Simulation summary

Crystal, Symmetry, System, Theory, Remark, Result
the gas-phase ion-pair formation e⁻ + GeMeI3 → GeMeI2⁺ + I⁻ + e⁻, -, -, ωB97M-V//ωB97X-D3(BJ), not checked against measurements, 0 K thermochemical limit for the reaction 6.82 eV
gas-phase reaction Ga(NHtBu)3 → Ga(NHtBu)2 + NHtBu, -, -, ωB97M-V//PBE0-D3(BJ), not checked against measurements, DH_298 (bond dissociation enthalpy) 344.5 kJ/mol; reaction free energy at 298 K and 1 bar 282 kJ/mol; reaction free energy at 500 K and 1 bar 237 kJ/mol; reaction free energy at 700 K and 1 bar 193 kJ/mol
dissociative electron attachment to gas-phase Mo(C2H4)(CO)2 producing Mo(CO)2⁻ and C2H4, -, -, B2GP-PLYP-D3(BJ)//ωB97X-D3(BJ), not checked against measurements, 0 K thermochemical limit for the reaction 0.75 eV
"deposition of NbSi2(s) from NbBr5(g) and 13/2 SiH2I2(g), releasing 5/4 SiBr4(g), 13/4 SiI4(g) and 13/2 H2(g)", -, -, ωB97M-V with measured sublimation enthalpies and rev-vdW-DF2's formation energy of the solid, this method missed its lab check, enthalpy of reaction at 298 K -3.32 eV
gas-phase dissociation MoCpCl(CO)3⁻ → MoCp(CO)3 + Cl⁻, -, -, ωB97M-V//ωB97X-D3(BJ), not checked against measurements, fragmentation energy at 0 K 1.07 eV
bare TiN(100), -, "inhibitor layer of benzenethiol (bound by PhSH → C6H5S* + ½ H2), 1.78 nm² cell, 0.6 molecules per nm²", r2SCAN+rVV10, -, surface work function 3.15 eV
gas-phase reaction [Ge(NMe2)2]2 → 2 Ge(NMe2)2, -, -, a collision-limit estimate on ωB97M(2)//PBE0-D3(BJ), not checked against measurements, log₁₀ of the upper-bound high-pressure-limit rate coefficient in s⁻¹ at 200 °C 10.5; log₁₀ of the upper-bound high-pressure-limit rate coefficient in s⁻¹ at 300 °C 12.1
LuPtAs, P6_3/mmc, r2SCAN structure, PBEsol + Boltzmann transport with a constant mean free path, not checked against measurements, "orbital contribution to the transverse MR ratio (3-axis avg., B·λ = 100 T·nm) 0.78 %; orbital contribution to the transverse MR ratio (3-axis avg., B·λ = 1000 T·nm) 20 %; longitudinal orbital magnetoresistance Δρ/ρ at Bℓ = 100 T nm, averaged over three axes 0.38 %; longitudinal orbital magnetoresistance Δρ/ρ at Bℓ = 1000 T nm, averaged over three axes 5.7 %"
amorphous InGaZnO4 with 6.9 OH per nm², -, "reaction O-SiH2(NHtBu)* + H2O → O-SiH2(OH)* + tBuNH2 (co-reactant's ligand exchange; following O-H* + SiH2(NHtBu)2 → O-SiH2(NHtBu)* + tBuNH2; the grafted Si is bonded to one O of the surface), 1.16 nm² cell", RPBE//r2SCAN+rVV10, not checked against measurements; one patch of a glass that a learned potential made, "energy of adsorption before reaction, with negative values for bound states -0.15 eV; reaction energy from separated reactants to separated products -0.71 eV; E_rxn with the gaseous product still adsorbed, relative to the separated reactants -0.26 eV; energy of desorption of the gaseous product -0.45 eV"
beta-Si3N4, -, "antimony substitutional on nitrogen (Sb_N), on the N site with 3 Si neighbours at a mean 1.74 Å, net spin 0 μB at charge +2 and 1 μB at charge +1, in a metastable form at charge +2", r²SCAN, it has rearranged away from the named sites; one charge is never the lowest (negative U); such values missed their lab check, "PL FWHM (0 K, electron capture, initial charge +2) 0.55 eV"
4H-SiC, -, "iron substitutional on silicon (Fe_Si), 4H polytype, charge 0, spin 2, on the hexagonal site of Si, about Cs symmetry, nucleus: C with 3 Si at 1.87 to 1.90 Å and 1 Fe at 1.98 Å, 1.98 Å from the atom with the most spin, mean of 2 alike", HSE06, -, ¹³C isotropic hyperfine parameter a_iso -4.78 MHz; axial component b of the carbon-13 hyperfine tensor (A∥ = a + 2b) -3.21 MHz; integrated spin magnetization in the atom's Voronoi volume -0.089 electrons; atomic s spin population ρ_s (PAW sphere) -0.005 electrons; p contribution to the site's PAW-sphere spin magnetisation -0.067 electrons
HF on an otherwise clean Nb(110) surface, -, "coverage 0.81 per nm², intact", r2SCAN+rVV10, "at best metastable, as a reacted form is lower in r2SCAN+rVV10", shortest bond length between an F atom of the adsorbate and an Nb atom of the surface 2.37 Å; largest change in fluorine-hydrogen bond length on adsorption 0.054 Å
reaction Mo(cyclo[CCHCHCHCHCH])(C6H6)* → Mo(C6H6)* + cyclo[CCHCHCHCHCH]* on Mo/N-terminated β-Mo2N(001), -, -, optB88-vdW//rev-vdW-DF2, this method puts whole depositions too far uphill, reaction energy with each species adsorbed separately 0.67 eV
α-cristobalite SiO2 (101) with silanol number α_OH = 4.9 nm⁻² (single silanols), -, "surface Si atom (bonded to 3 O, and to F of the adsorbate; 1.8 Å below the adsorbate-free surface's top heavy atom) beside reacted GeF4 (split into F3GeHO (with OH from the slab, with no bond to the surface) and F (on Si)), coverage 0.61 per nm²", PBEsol ΔSCF on r2SCAN+rVV10 geometries, "its lab check passed, but had no case like this; other products may be lower", Si 2p3/2 XPS peak position on a binding-energy scale zeroed at the adsorbate-free surface's vacuum level and calibrated with one measured line 108.84 eV; binding energy offset of the silicon 2p3/2 photoemission peak from the substrate's own peak 0.43 eV
free pair of neutral zirconium and tellurium atoms, -, "lowest electronic state found, positive if the Te end is positive", scalar-relativistic r2SCAN, -, electric dipole moment at an internuclear distance of 0.35 Å -3.56 D; electric dipole moment at an internuclear distance of 0.4 Å 0.77 D; electric dipole moment at an internuclear distance of 0.45 Å -0.89 D; electric dipole moment at an internuclear distance of 0.5 Å -3.46 D; electric dipole moment at an internuclear distance of 0.6 Å -4.22 D; electric dipole moment at an internuclear distance of 0.7 Å -3.67 D
amorphous indium gallium zinc oxide with an atomic ratio of In:Ga:Zn = 3:1:1, -, "O atom (neighbours Ga at 1.86 Å (which has 4 O), In at 2.12 Å (5 O), In at 2.37 Å (6 O); 2.2 Å from the defect) at an O vacancy (charge +2; the missing O was bonded to 2 In and 1 Ga; nearest metals Ga at 1.9 Å, In at 2.2 Å, In at 2.2 Å, In at 3.4 Å and In at 3.8 Å)", LAK with a full core hole on r2SCAN geometries, such values missed their lab check; a learned potential made the glass; includes a lasting rearrangement of the glass, O K-edge XAS onset shift vs. the same atom in the defect-free structure 0.34 eV; defect-induced shift of the same atom's O K-edge absorption centroid 0.22 eV
clean Cu(111) surface, -, "bis(cyclopentadienyl)cobalt adsorbed on a full inhibitor layer of butanethiol (bound by BuSH → C4H9S* + ½ H2; 6.1 per nm²), 1.48 nm² cell, gas at 10 Pa", transition-state theory on optB88-vdW//r2SCAN+rVV10, not checked against measurements; with estimated vibrations, "log10(equilibrium coverage) of the molecularly adsorbed species at 250 °C, as a fraction of sites and with reactions neglected -8.5"
Al, Fm-3m, "cleavage along a (111) plane doped with In at Al sites, 3.63 In per nm² or 1 per 4 primitive cells of the plane, neutral cell, cut between atomic planes 2.30 Å apart, with In in the crystal before cleaving", r²SCAN, -, Bader charge on In -0.88 e; minimum In-Al distance 2.82 Å; out-of-plane expansion at the sheet 0.19 Å
Al(C2H5)2Br adsorbed on Al-terminated γ-TiAl(110), -, -, optB88-vdW//rev-vdW-DF2, "the same calculation in rev-vdW-DF2 missed its lab check on binding energies; some starts fell apart, so it may be short-lived", harmonic Gibbs free energy of adsorption at 10 Pa and 200 °C -0.11 eV; harmonic Gibbs free energy of adsorption at 10 Pa and 300 °C 0.17 eV; harmonic Gibbs free energy of adsorption at 10 Pa and 400 °C 0.45 eV
AlCp adsorbed on Al/Rh-terminated RhAl(110), -, -, optB88-vdW//rev-vdW-DF2, the same calculation in rev-vdW-DF2 missed its lab check, "formation energy (against AlCp(g)) -3.04 eV; E_f [reference phases: Al(s), CH4(g), H2(g)] 3.54 eV"
aqueous-phase reaction between NH2OH and Mo(O)2(OH)(OMo(O)2(OH)) producing Mo(O)2(OH)(ONH2) and Mo(O)2(OH)2, -, "undissociated molecules at 1 mol/L in pure water, no explicit solvent", LC-ωPBE-D3(BJ)/SMD//B3LYP-D4, checked against only a few measurements, reaction Gibbs energy Δ_rG at 25 °C -22.0 kJ/mol
amorphous indium gallium zinc oxide with an atomic ratio of In:Ga:Zn = 1:2:1, -, "O atom (bonded to 1 In, 1 Ga and 1 Zn; 3.19 Å from the defect) at an O vacancy holding one H (charge +1; as H on metal; the missing O was bonded to 1 In, 2 Ga and 1 Zn; nearest metals Ga at 1.8 Å, Ga at 2.1 Å, In at 2.2 Å, Zn at 2.4 Å and Zn at 3.6 Å)", r²SCAN, such values missed their lab check; a learned potential made the glass, ¹⁷O quadrupole coupling C_Q (eQV_zz/h) 4.40 MHz; EFG asymmetry parameter η 0.78
monolayer GeSe in the SnS structure, -, "at -1% biaxial strain, uniform polarization reversal at fixed lattice", LDA, not checked against measurements, barrier to polarisation reversal 14.21 meV per 4-atom cell
polar orthorhombic (Pca21) Hf0.5Zr0.5O2 with Gd on 6.25% of the cation sites and Ta on 6.25% of the cation sites, -, "stress-free, one quasi-random Hf14Zr14Gd2Ta2O64 cell, uniform polarization reversal through the tetragonal structure", LDA, not checked against measurements, "ΔE(reversed − initial), same dopant site occupancy -4.6 meV per formula unit; P_s = ΔP/2 along the c axis 55.8 μC cm⁻²"